Simulation summary

compound; symmetry; system; method; remark; compression modulus [GPa]; experiment
NaAg₄Br₅; C2/m, no. 12; -; MACE-MPA-0 (machine-learned potential); -; 34; -
BAl₃Sb₂As₂; Amm2, no. 38; -; r2SCAN+D3(BJ); -; 73; -
Fe₃Au₃O₈; R32, no. 155; -; PET-OMat-S (machine-learned potential); -; 141; -
GaScO₃; R32, no. 155; -; DFT-PBEsol; -; 200; -
Y3Si2Cl; P-3m1; -; PET-OMAD-S (machine-learned potential); -; 56; -
cinnabar-type CdTe; P3221; -; DFT-PBE; -; 38; CdTe (zincblende, F-43m): bulk modulus 42.4 GPa
ZrSn₄S₈Se₂; P3m1, no. 156; -; PET-MAD-S 1.6+D3(BJ) (machine-learned potential); -; 39; -
RbCu₄Te₃; P4/mmm, no. 123; -; PET-MAD-S 1.6 (machine-learned potential); -; 38; -
ZrVCN; P4/mmm, no. 123; -; DFT-r2SCAN; doubtful; 270; -
GaAlSb₂; P3m1, no. 156; -; DFT (LDA); -; 56; -
CuPt-ordered InGaAs2; R3m; -; DFT-PBEsol; -; 60; -
CuGa2SnN4; P-6m2; -; PET-MAD-S 1.6 (machine-learned potential); -; 179; -
NbMoTiVO₈; Cm, no. 8; -; MACE-MPA-0 (machine-learned potential); -; 144; -
LaTi₂TaO₈; I4̄m2, no. 119; -; SevenNet-l3i5 (machine-learned potential); -; 155; -
barium titanate; Pm3̄m, no. 221; on the lattice of BaTaO3; DFT-r2SCAN; -; 129; unstrained BaTiO3 (cubic perovskite, Pm-3m): bulk modulus 200 GPa
Mn₃Fe₃Pb₂; P6̄m2, no. 187; -; PET-OMat-S (machine-learned potential); -; 59; -